According to r2SCAN meta-GGA, a Sb atom occupying a Mg lattice site in ordered Mg0.25Zn0.75Se (P-43m, #215) (ordered alloy) has a nearest-neighbour Sb–Se distance, charge state 0 of 2.74 Å, a displacement of Sb from the lattice site in charge state 0 of 0.78 Å, a nearest-neighbour Sb–Zn distance, charge state -1 of 2.58 Å and a displacement of Sb from the lattice site in charge state -1 of 0.77 Å.